Simulation summary

[DFT-PBE] HfZrN2 (space group P4/mmm), at 6 GPa: DOS near E_F (about ±0.2 eV) = 0.301 states/eV per atom, average band velocity magnitude at E_F = 10.28 10⁵ m/s
[rev-vdW-DF2] CsCl-type IrAl: VRH Poisson's ratio = 0.328, speed of sound (longitudinal, polycrystalline) = 5.198 km/s, transverse sound velocity v_t of the polycrystalline aggregate = 2.629 km/s, Debye temperature from elastic wave velocities = 367.8 K
[DFT-PBE] Ba2SI2 (space group Ibam), -1.5% uniaxial strain along [010]: strain energy = 0.858 meV atom⁻¹, uniaxial stress σ (positive in tension) = -0.396 GPa
[PW91] ordered AlSb0.5As0.5 (space group No. 115): m_e* = 0.11 m₀
[PET-OMat-S (machine-learned potential)] Ge6SSe5 (space group No. 12) (remark: without LO-TO splitting): highest optical phonon frequency at Γ = 173 cm^-1
[DFT-PBEsol] Li2MnFeO4 (space group No. 3), +1.5% strain along [010], no Poisson relaxation: max. atomic spin moment m_s = 3.592 μB, strain energy = 0.847 meV atom⁻¹, uniaxial stress σ (positive in tension) = 2.641 GPa
[DFT-PBE] TaNbO5 (space group No. 107): ΔH_f = -2.63 eV atom⁻¹
[MACE-MPA-0 (machine-learned potential)] Ca2ZnO3 (space group Immm) (remark: without LO-TO splitting): highest optical phonon frequency at Γ = 448 cm^-1